Relaxed structures from a DFT study of interstitial H near the interface of Al2O3 on cation-terminated In0.5Ga0.5As(001)

They can include metastable forms and reference structures, such as a clean host or a free molecule. Learned potentials proposed many of the starting structures, and made any amorphous part.

A periodic cell (Al58As48Ga28H3In28O98, net moment 1 μB), relaxed in r2SCAN:
263
Lattice="11.849 0 0 0 11.7451 0 0.4268 0.5867 31.418" pbc="T T T"
In 6.534 5.624 0.011
In 0.467 0.112 0.055
Ga 9.104 3.131 0.097
O 7.878 10.593 0.13
Ga 2.666 3.311 0.237
In 11.438 6.601 0.273
In 6.137 0.065 0.451
Ga 8.978 9.274 0.846
Ga 2.916 9.171 0.857
As 4.387 4.749 1.502
As 7.654 1.813 1.654
As 10.258 4.71 1.657
As 7.526 7.469 1.731
As 1.682 1.668 1.818
As 1.553 7.471 1.828
As 10.552 10.783 1.877
As 4.427 10.636 2.002
In 0.052 3.217 3.112
In 5.928 3.277 3.061
Ga 9.027 0.367 3.219
Ga 3.111 6.085 3.179
Ga 8.872 6.074 3.222
In 6.003 8.968 3.273
In 0.083 9.119 3.309
Ga 3.008 0.354 3.385
As 1.695 4.636 4.618
As 10.274 7.576 4.639
As 7.639 10.544 4.614
As 4.463 1.813 4.695
As 10.312 1.843 4.711
As 7.523 4.63 4.688
As 4.34 7.597 4.723
As 1.688 10.555 4.782
In 6.043 0.27 6.102
Ga 3.044 3.22 6.141
In 11.91 6.119 6.058
Ga 8.96 9.074 6.116
In 11.892 0.315 6.158
Ga 8.924 3.229 6.183
In 5.979 6.141 6.16
Ga 3.031 9.088 6.21
As 7.587 1.733 7.64
As 1.679 1.764 7.615
As 4.385 4.676 7.63
As 10.336 4.685 7.608
As 1.586 7.613 7.569
As 7.595 7.62 7.613
As 10.302 10.544 7.594
As 4.428 10.584 7.604
Ga 2.915 6.113 8.983
Ga 3.046 0.294 9.07
Ga 8.965 0.255 9.084
In 5.992 3.216 9.111
In 11.914 3.201 9.102
Ga 8.999 6.171 9.07
In 6.034 9.136 9.067
In 11.885 9.092 9.085
As 4.127 7.795 10.317
As 7.685 4.652 10.533
As 1.621 10.603 10.519
As 4.409 1.738 10.568
As 10.345 1.692 10.559
As 1.652 4.703 10.562
As 10.346 7.592 10.585
As 7.621 10.539 10.591
H 5.021 6.89 11.231
In 6.055 0.315 12.042
Ga 3.046 3.237 11.991
Ga 9.036 3.203 12.003
Ga 2.903 9.126 11.991
Ga 8.993 9.056 12.043
In 11.932 0.281 12.077
In 11.937 6.143 12.103
In 6.349 5.95 12.325
As 4.4 10.502 13.351
As 1.67 1.833 13.48
As 7.643 1.824 13.498
As 4.427 4.64 13.521
As 10.34 10.498 13.516
As 10.369 4.633 13.562
As 1.663 7.652 13.566
As 7.753 7.636 13.682
Ga 3.086 0.282 14.745
Ga 9.003 0.302 14.899
In 5.988 9.156 14.923
Ga 3.076 6.139 14.953
In 5.977 3.169 15.053
In 11.96 3.225 15.121
Ga 9.096 6.077 15.13
In 11.807 8.992 15.107
As 1.622 10.716 16.208
As 7.472 10.787 16.319
As 4.5 1.45 16.358
As 4.513 7.575 16.402
As 10.387 1.59 16.503
As 7.666 4.548 16.537
As 1.792 4.723 16.499
As 10.412 7.448 16.758
Ga 2.915 9.079 17.422
Ga 8.775 9.14 17.51
Ga 3.088 2.92 17.63
In 6.448 6.456 17.803
In 0.448 0.494 18.03
Ga 8.903 2.833 18.015
O 1.557 8.018 18.165
In 6.105 0.407 18.306
In 0.515 6.199 18.328
O 7.39 8.187 18.394
O 1.637 2.14 18.589
O 7.884 1.512 18.937
O 4.36 3.344 18.944
H 9.681 3.723 19.02
O 2.826 10.051 19.098
O 8.763 10.19 19.136
O 3.397 6.036 19.516
O 4.351 0.717 19.614
Al 1.377 8.999 19.6
O 5.743 10.26 19.69
O 0.769 4.639 19.788
Al 4.607 4.852 19.787
O 6.099 5.844 19.795
Al 7.24 9.316 19.768
O 11.524 9.348 19.84
O 11.69 11.775 19.961
Al 1.184 2.968 20.079
Al 10.219 10.657 20.133
Al 4.061 10.803 20.155
O 11.842 6.981 20.501
Al 4.407 2.262 20.581
Al 8.053 1.488 20.755
O 11.498 2.514 20.823
O 6.31 2.214 20.903
Al 3.136 6.83 21.001
O 2.308 8.34 20.956
O 9.614 0.506 21.125
O 2.636 2.94 21.094
O 7.233 8.224 21.2
Al 0.505 5.528 21.27
Al 11.043 8.358 21.349
O 4.791 4.038 21.375
Al 6.237 6.727 21.364
O 9.628 9.562 21.425
O 8.603 3.112 21.506
Al 11.46 0.859 21.639
O 3.23 10.634 21.812
Al 10.333 3.299 21.946
Al 6.746 3.702 21.912
O 7.382 11.934 21.921
O 2.173 5.678 22.01
O 4.591 6.942 21.99
O 4.341 1.218 22.181
O 10.997 4.92 22.242
O 1.285 0.933 22.39
Al 3.11 4.087 22.44
O 6.965 5.451 22.363
O 9.93 7.405 22.476
Al 8.529 8.567 22.501
O 0.377 9.069 22.53
Al 2.195 9.262 22.478
Al 6.023 1.099 22.609
Al 9.016 11.499 22.81
Al 2.911 12.123 22.822
O 10.898 11.455 23.043
O 11.046 2.326 23.252
O 6.556 2.708 23.363
Al 10.311 6.04 23.494
O 1.639 3.754 23.607
O 2.919 8.108 23.641
O 4.197 4.753 23.701
O 8.581 9.975 23.678
Al 1.076 2.067 23.796
Al 3.84 6.563 23.802
O 7.636 7.696 23.834
Al 11.843 10.236 23.828
O 8.866 1.176 23.953
Al 7.3 5.998 24.051
O 1.826 10.341 24.082
O 8.982 5.184 24.244
O 6.199 0.467 24.376
O 2.829 1.297 24.362
O 11.788 6.367 24.441
Al 7.36 1.783 24.607
Al 1.216 5.112 24.729
O 5.317 6.811 24.733
Al 10.345 1.676 24.897
Al 8.202 8.944 25.1
Al 2.434 8.985 25.104
O 12.123 1.451 25.237
Al 5.073 4.647 25.245
O 11.05 9.556 25.241
O 6.832 4.787 25.254
O 2.664 5.943 25.255
O 6.379 9.546 25.392
O 9.501 7.566 25.557
Al 8.567 4.141 25.709
Al 11.433 7.771 25.707
O 10.265 3.355 25.78
Al 6.102 11.227 25.849
Al 3.722 1.462 25.886
Al 5.424 8.159 25.893
O 4.66 3.023 25.969
O 7.855 2.521 26.077
O 1.274 8.313 26.218
O 3.758 8.756 26.224
O 9.776 0.495 26.272
O 1.064 4.303 26.31
O 4.596 11.8 26.541
O 8.614 9.698 26.699
Al 10.309 10.503 26.7
Al 0.767 1.045 26.845
O 4.563 5.356 26.906
Al 2.649 5.104 27.021
O 2.421 1.489 27.126
Al 11.446 3.663 27.087
Al 9.403 6.647 27.057
O 11.167 6.564 27.052
O 6.595 7.471 27.082
O 12.122 11.171 27.065
O 6.969 12.048 27.204
O 8.755 5.034 27.258
Al 8.484 1.268 27.364
Al 2.624 8.092 27.601
Al 4.886 3.659 27.738
O 11.574 2.067 27.871
O 1.944 6.448 27.986
Al 7.649 8.831 28.035
Al 5.624 6.328 28.127
O 3.133 3.809 28.211
O 10.84 9.447 28.214
O 4.187 7.554 28.413
O 6.074 9.707 28.444
Al 5.434 12.098 28.352
O 4.939 2.087 28.471
O 8.839 2.654 28.543
O 6.297 4.607 28.476
Al 12.133 6.201 28.45
O 8.883 7.457 28.468
Al 12.228 10.412 28.623
Al 8.042 4.209 28.719
O 11.767 4.491 28.686
O 1.977 9.52 28.691
Al 3.105 1.953 28.76
O 9.249 12.037 28.816
O 3.73 11.898 29.147
Al 10.562 1.416 29.221
Al 5.21 8.561 29.433
Al 10.007 8.469 29.462
O 8.451 9.493 29.525
O 6.206 7.111 29.742
O 11.452 7.18 29.68
O 11.757 11.772 29.717
Al 3.039 10.47 29.762
Al 8.085 11.151 29.787
O 6.532 12.024 29.829
O 1.738 2.131 29.916
Al 0.65 3.532 30.018
O 8.34 4.742 30.433
O 10.904 2.674 30.57
O 4.192 9.377 30.588
H 4.138 3.25 30.69
O 1.495 4.652 31.065
O 10.465 8.804 31.185
O 2.142 10.775 31.244

A periodic cell (Al58As48Ga28H3In28O98, charge -1), relaxed in r2SCAN:
263
Lattice="11.849 0 0 0 11.7451 0 0.4268 0.5867 31.418" pbc="T T T"
In 6.539 5.632 0.023
In 0.473 0.117 0.066
Ga 9.108 3.139 0.101
O 7.884 10.596 0.131
Ga 2.679 3.309 0.244
In 11.439 6.611 0.275
In 6.142 0.069 0.456
Ga 2.922 9.178 0.863
Ga 8.983 9.279 0.853
As 4.398 4.742 1.51
As 7.662 1.816 1.654
As 10.271 4.715 1.661
As 7.546 7.471 1.748
As 1.694 1.671 1.828
As 1.56 7.473 1.824
As 10.561 10.781 1.883
As 4.438 10.636 2.009
In 0.064 3.223 3.127
In 5.939 3.273 3.081
Ga 9.035 0.369 3.224
Ga 3.117 6.083 3.183
Ga 8.899 6.079 3.248
In 6.015 8.968 3.291
In 0.096 9.117 3.32
Ga 3.021 0.352 3.4
As 1.707 4.642 4.63
As 7.655 10.547 4.621
As 4.48 1.802 4.717
As 10.324 1.84 4.709
As 7.538 4.633 4.69
As 4.346 7.588 4.72
As 10.313 7.574 4.676
As 1.7 10.55 4.791
In 6.056 0.248 6.139
In 0.112 6.128 6.125
Ga 8.974 9.08 6.136
In 11.901 0.311 6.168
Ga 3.056 3.224 6.159
Ga 8.939 3.228 6.186
In 5.987 6.137 6.17
Ga 3.04 9.073 6.224
As 7.612 1.731 7.643
As 1.684 1.762 7.615
As 4.403 4.672 7.64
As 10.338 4.685 7.61
As 1.663 7.604 7.644
As 7.589 7.636 7.603
As 4.44 10.542 7.619
As 10.322 10.547 7.614
Ga 3.049 0.266 9.054
Ga 8.979 0.263 9.11
In 6.005 3.201 9.116
In 11.928 3.216 9.109
Ga 3.037 6.133 9.092
Ga 8.969 6.165 9.056
In 6.007 9.081 9.128
In 11.893 9.07 9.111
As 4.408 1.697 10.531
As 7.619 4.709 10.536
As 1.656 10.576 10.517
As 10.344 1.728 10.581
As 1.668 4.707 10.553
As 4.41 7.579 10.566
As 10.31 7.578 10.564
As 7.616 10.545 10.58
Ga 3.014 9.088 11.949
In 6.045 0.303 12.046
Ga 3.054 3.199 11.966
Ga 8.983 3.248 12.018
Ga 8.954 9.036 12.036
In 11.943 0.262 12.083
In 6.06 6.17 12.074
In 11.938 6.153 12.099
As 4.488 4.583 13.414
As 4.414 10.498 13.375
As 1.664 1.819 13.486
As 7.63 1.821 13.494
H 1.511 4.753 13.525
As 1.631 7.75 13.49
As 10.311 10.491 13.494
As 10.337 4.651 13.556
As 7.635 7.615 13.6
Ga 2.532 5.64 14.413
Ga 3.066 12.007 14.74
Ga 8.979 0.286 14.884
In 6.001 3.211 15.044
In 5.91 9.077 14.985
In 11.935 3.229 15.128
Ga 8.987 6.062 15.068
In 11.817 9.035 15.085
As 1.645 10.697 16.242
As 4.5 1.474 16.322
As 4.376 7.432 16.298
As 7.45 10.751 16.289
As 10.351 1.573 16.488
As 1.77 4.703 16.544
As 7.623 4.591 16.58
As 10.386 7.448 16.665
Ga 2.975 9.021 17.416
Ga 8.772 9.126 17.494
Ga 3.084 2.91 17.627
In 6.325 6.549 17.767
In 0.428 0.502 18
Ga 8.879 2.839 17.988
O 1.539 8.026 18.163
In 6.103 0.398 18.256
In 0.495 6.223 18.303
O 7.429 8.171 18.42
O 1.644 2.118 18.598
O 7.858 1.513 18.925
O 4.355 3.341 18.945
H 9.675 3.693 19.013
O 2.853 10.034 19.098
O 8.78 10.194 19.118
O 3.384 6.03 19.519
O 4.367 0.715 19.604
Al 1.391 9.024 19.581
O 5.763 10.265 19.688
O 0.755 4.641 19.766
Al 4.609 4.857 19.772
O 6.086 5.864 19.782
Al 7.26 9.32 19.764
O 11.536 9.355 19.849
O 11.689 11.78 19.949
Al 1.182 2.973 20.066
Al 10.224 10.658 20.119
Al 4.079 10.801 20.144
O 11.802 6.969 20.481
Al 4.407 2.265 20.563
Al 8.047 1.492 20.738
O 11.503 2.517 20.826
O 6.308 2.219 20.906
Al 3.127 6.833 20.994
O 2.285 8.336 20.954
O 9.612 0.512 21.117
O 2.631 2.946 21.089
Al 0.495 5.527 21.247
O 7.229 8.234 21.207
Al 6.23 6.734 21.346
Al 11.042 8.359 21.339
O 4.791 4.046 21.368
O 9.624 9.564 21.417
O 8.601 3.114 21.5
Al 11.463 0.854 21.617
O 3.232 10.634 21.809
Al 10.331 3.297 21.94
Al 6.741 3.711 21.902
O 7.383 11.943 21.919
O 2.159 5.681 22.002
O 4.583 6.952 21.988
O 4.339 1.226 22.172
O 10.998 4.92 22.236
O 1.283 0.934 22.386
Al 3.109 4.094 22.427
O 6.965 5.461 22.353
O 9.928 7.411 22.48
Al 8.527 8.571 22.497
O 0.369 9.063 22.534
Al 2.188 9.265 22.472
Al 6.023 1.115 22.595
Al 9.016 11.506 22.799
Al 2.913 12.128 22.81
O 10.898 11.46 23.034
O 11.045 2.341 23.259
O 6.558 2.721 23.359
Al 10.319 6.04 23.483
O 1.644 3.756 23.607
O 2.912 8.114 23.639
O 4.194 4.764 23.692
O 8.582 9.981 23.674
Al 1.071 2.071 23.786
Al 3.839 6.573 23.788
O 7.635 7.701 23.84
Al 11.837 10.238 23.821
O 8.868 1.178 23.952
Al 7.317 5.998 24.036
O 1.818 10.343 24.08
O 8.989 5.186 24.24
O 6.198 0.478 24.37
O 2.831 1.297 24.356
O 11.788 6.369 24.442
Al 7.362 1.792 24.596
Al 1.219 5.113 24.725
O 5.302 6.816 24.74
Al 10.347 1.684 24.894
Al 2.429 8.991 25.101
Al 8.203 8.95 25.096
O 12.125 1.455 25.234
Al 5.07 4.676 25.239
O 6.834 4.803 25.249
O 11.049 9.563 25.24
O 2.664 5.946 25.256
O 6.378 9.554 25.392
O 9.502 7.574 25.56
Al 8.566 4.148 25.709
Al 11.431 7.775 25.704
O 10.264 3.36 25.787
Al 6.104 11.238 25.843
Al 3.725 1.475 25.877
Al 5.421 8.167 25.892
O 4.657 3.042 25.961
O 7.854 2.528 26.069
O 1.272 8.318 26.219
O 3.754 8.766 26.224
O 9.778 0.502 26.273
O 1.064 4.308 26.309
O 4.601 11.813 26.536
O 8.615 9.707 26.696
Al 10.312 10.51 26.698
Al 0.772 1.051 26.84
O 4.563 5.369 26.911
Al 2.649 5.111 27.017
O 2.426 1.497 27.121
Al 11.448 3.667 27.089
O 11.167 6.568 27.053
Al 9.404 6.654 27.057
O 6.592 7.481 27.085
O 12.126 11.178 27.065
O 6.974 12.054 27.201
O 8.751 5.044 27.257
Al 8.486 1.279 27.363
Al 2.625 8.099 27.601
Al 4.887 3.669 27.732
O 11.578 2.07 27.87
O 1.945 6.455 27.986
Al 7.649 8.842 28.032
Al 5.624 6.337 28.131
O 3.134 3.815 28.208
O 10.842 9.455 28.212
Al 5.44 12.106 28.349
O 4.187 7.564 28.416
O 6.074 9.716 28.444
O 4.943 2.095 28.463
O 8.831 2.664 28.537
O 6.297 4.616 28.477
Al 12.134 6.207 28.451
O 8.883 7.466 28.467
Al 12.231 10.418 28.623
Al 8.041 4.219 28.721
O 11.772 4.496 28.687
O 1.98 9.527 28.693
Al 3.109 1.96 28.756
O 9.255 12.049 28.818
O 3.736 11.905 29.143
Al 10.576 1.415 29.225
Al 5.213 8.57 29.436
Al 10.008 8.477 29.46
O 8.453 9.504 29.519
O 6.207 7.118 29.748
O 11.453 7.187 29.679
O 11.764 11.774 29.721
Al 3.044 10.479 29.765
Al 8.091 11.161 29.789
O 6.537 12.033 29.829
O 1.741 2.13 29.911
Al 0.658 3.535 30.02
O 8.346 4.751 30.433
O 10.91 2.678 30.568
O 4.197 9.386 30.589
H 4.138 3.239 30.689
O 1.509 4.651 31.064
O 10.467 8.813 31.181
O 2.151 10.784 31.247

A periodic cell (Al58As48Ga28H3In28O98, charge -1), relaxed in r2SCAN:
263
Lattice="11.849 0 0 0 11.7451 0 0.4268 0.5867 31.418" pbc="T T T"
In 6.538 5.643 0.023
In 0.481 0.115 0.077
Ga 9.105 3.14 0.095
O 7.893 10.605 0.133
Ga 2.682 3.318 0.248
In 11.438 6.62 0.277
In 6.146 0.073 0.459
Ga 2.929 9.176 0.864
Ga 8.99 9.286 0.859
As 4.399 4.755 1.509
As 7.664 1.823 1.654
As 10.27 4.719 1.653
As 7.547 7.48 1.746
As 1.696 1.68 1.829
As 1.563 7.478 1.826
As 10.565 10.79 1.889
As 4.441 10.639 2.006
In 0.065 3.234 3.128
In 5.942 3.285 3.078
Ga 9.037 0.38 3.23
Ga 3.122 6.094 3.19
Ga 8.9 6.085 3.242
In 6.024 8.981 3.295
In 0.106 9.129 3.325
Ga 3.021 0.355 3.397
As 1.707 4.654 4.628
As 7.66 10.557 4.629
As 4.483 1.805 4.702
As 10.325 1.854 4.712
As 7.54 4.644 4.69
As 4.354 7.605 4.725
As 10.315 7.583 4.662
As 1.705 10.562 4.799
In 6.048 0.258 6.141
Ga 3.057 3.22 6.141
In 0.112 6.148 6.12
Ga 8.992 9.086 6.136
In 11.901 0.327 6.176
Ga 8.939 3.241 6.19
In 5.998 6.155 6.173
Ga 3.051 9.089 6.237
As 7.605 1.744 7.643
As 1.687 1.781 7.614
As 4.403 4.668 7.611
As 10.342 4.704 7.612
As 1.643 7.632 7.638
As 7.612 7.647 7.608
As 4.417 10.594 7.635
As 10.334 10.551 7.619
Ga 3.02 6.13 9.033
Ga 2.964 0.261 9.118
Ga 8.979 0.269 9.095
In 6.015 3.236 9.113
In 11.924 3.221 9.102
Ga 8.995 6.182 9.078
In 6.011 9.117 9.087
In 0.141 9.195 9.158
As 4.473 7.502 10.437
As 4.398 1.757 10.531
As 10.367 7.633 10.546
As 10.362 1.71 10.57
As 1.676 4.712 10.552
As 7.655 4.704 10.554
As 1.842 10.465 10.649
As 7.623 10.545 10.574
In 6.052 0.342 11.995
Ga 3.045 3.231 11.995
Ga 9.012 3.226 11.995
Ga 8.982 9.043 12.036
In 0.168 11.949 11.968
In 6.039 6.154 12.066
In 11.93 6.155 12.054
Ga 3.534 8.538 12.452
H 4.591 7.68 13.364
As 4.403 10.618 13.379
As 1.623 1.839 13.455
As 7.641 1.825 13.481
As 4.413 4.651 13.487
As 10.362 4.653 13.536
As 10.339 10.522 13.465
As 1.604 7.586 13.624
As 7.663 7.602 13.574
Ga 3.039 0.331 14.741
Ga 9.003 0.3 14.872
In 5.961 9.162 14.873
In 5.972 3.196 14.997
Ga 3.043 6.103 14.958
Ga 9.024 6.086 15.044
In 11.931 3.232 15.091
In 11.782 9.03 15.069
As 1.616 10.713 16.207
As 4.498 1.48 16.333
As 7.486 10.764 16.299
As 4.499 7.573 16.391
As 10.373 1.595 16.487
As 7.65 4.553 16.516
As 1.776 4.685 16.511
As 10.384 7.443 16.682
Ga 2.907 9.062 17.409
Ga 8.772 9.122 17.498
Ga 3.079 2.908 17.636
In 6.423 6.458 17.782
In 0.429 0.494 18.008
Ga 8.884 2.838 17.989
O 1.533 8.01 18.157
In 6.107 0.395 18.254
In 0.504 6.19 18.289
O 7.397 8.167 18.395
O 1.64 2.112 18.605
O 7.864 1.514 18.925
O 4.353 3.338 18.951
H 9.655 3.714 19.015
O 2.819 10.039 19.092
O 8.761 10.173 19.134
O 3.386 6.029 19.515
O 4.366 0.709 19.601
Al 1.369 8.996 19.587
O 5.737 10.244 19.677
O 0.752 4.634 19.771
Al 4.603 4.851 19.781
O 6.092 5.843 19.79
Al 7.234 9.305 19.754
O 11.518 9.346 19.839
O 11.68 11.771 19.951
Al 1.178 2.965 20.073
Al 10.212 10.652 20.123
Al 4.061 10.796 20.137
O 11.82 6.975 20.483
Al 4.405 2.258 20.567
Al 8.043 1.49 20.74
O 11.494 2.511 20.825
O 6.305 2.218 20.903
Al 3.126 6.827 20.995
O 2.293 8.334 20.95
O 9.605 0.507 21.115
O 2.628 2.941 21.092
O 7.228 8.223 21.199
Al 0.493 5.526 21.25
Al 11.036 8.355 21.341
O 4.785 4.041 21.375
Al 6.23 6.727 21.353
O 9.626 9.565 21.428
O 8.597 3.111 21.504
Al 11.457 0.849 21.618
O 3.223 10.633 21.802
Al 10.326 3.295 21.943
Al 6.738 3.705 21.907
O 7.376 11.938 21.916
O 2.159 5.676 22.001
O 4.582 6.943 21.985
O 4.336 1.219 22.172
O 10.992 4.92 22.234
O 1.278 0.933 22.384
Al 3.105 4.089 22.432
O 6.96 5.455 22.359
O 9.924 7.405 22.473
Al 8.524 8.569 22.496
O 0.369 9.063 22.527
Al 2.188 9.263 22.469
Al 6.018 1.105 22.599
Al 9.012 11.501 22.799
Al 2.907 12.124 22.811
O 10.896 11.458 23.032
O 11.041 2.34 23.26
O 6.551 2.712 23.36
Al 10.31 6.038 23.486
O 1.638 3.754 23.607
O 2.912 8.11 23.635
O 4.191 4.759 23.698
O 8.576 9.978 23.673
Al 1.066 2.069 23.787
Al 3.837 6.568 23.796
O 7.634 7.699 23.835
Al 11.836 10.236 23.818
O 8.867 1.174 23.948
Al 7.3 6.001 24.045
O 1.819 10.341 24.075
O 8.98 5.187 24.242
O 6.198 0.47 24.37
O 2.827 1.293 24.356
O 11.782 6.367 24.44
Al 7.361 1.785 24.596
Al 1.213 5.112 24.725
O 5.31 6.819 24.729
Al 10.341 1.683 24.898
Al 8.201 8.949 25.096
Al 2.427 8.987 25.098
O 12.121 1.452 25.233
Al 5.068 4.653 25.241
O 11.046 9.562 25.237
O 6.827 4.795 25.251
O 2.658 5.948 25.251
O 6.377 9.552 25.389
O 9.499 7.573 25.558
Al 8.562 4.147 25.711
Al 11.428 7.774 25.705
O 10.263 3.362 25.788
Al 6.105 11.234 25.847
Al 3.722 1.464 25.879
Al 5.42 8.166 25.89
O 4.656 3.028 25.963
O 7.855 2.526 26.063
O 1.269 8.317 26.215
O 3.752 8.759 26.219
O 9.775 0.502 26.274
O 1.062 4.305 26.308
O 4.599 11.804 26.535
O 8.612 9.707 26.694
Al 10.309 10.51 26.697
Al 0.77 1.048 26.839
O 4.557 5.362 26.901
Al 2.646 5.108 27.018
O 2.423 1.491 27.121
Al 11.447 3.665 27.092
O 11.164 6.567 27.053
Al 9.399 6.655 27.058
O 6.592 7.477 27.079
O 12.124 11.174 27.063
O 6.974 12.054 27.202
O 8.742 5.048 27.256
Al 8.484 1.284 27.369
Al 2.623 8.095 27.599
Al 4.883 3.663 27.735
O 11.575 2.066 27.869
O 1.941 6.452 27.983
Al 7.645 8.844 28.032
Al 5.62 6.336 28.127
O 3.13 3.811 28.206
O 10.839 9.454 28.208
O 4.185 7.559 28.41
O 6.065 9.715 28.431
Al 5.441 12.099 28.353
O 4.94 2.089 28.464
O 8.8 2.671 28.534
O 6.285 4.619 28.477
Al 12.13 6.206 28.453
O 8.88 7.47 28.466
Al 12.234 10.41 28.619
Al 8.029 4.226 28.723
O 11.772 4.494 28.688
O 1.981 9.522 28.69
Al 3.107 1.954 28.759
O 9.263 12.056 28.823
O 3.734 11.9 29.142
Al 10.601 1.395 29.235
Al 5.21 8.569 29.43
Al 10.004 8.48 29.461
O 8.448 9.51 29.514
O 6.209 7.122 29.74
O 11.449 7.189 29.679
O 11.778 11.763 29.723
Al 3.043 10.475 29.766
Al 8.099 11.169 29.794
O 6.539 12.027 29.83
O 1.738 2.127 29.909
Al 0.659 3.535 30.023
O 8.342 4.76 30.431
O 10.91 2.674 30.564
O 4.197 9.382 30.585
H 4.136 3.246 30.688
O 1.512 4.655 31.06
O 10.468 8.824 31.177
O 2.155 10.781 31.248
